{"formula": "Ag2PdSn", "sg": "Pmmn", "xc": "PET-OMat-S (machine-learned potential)", "formation energy [eV per atom]": -0.2}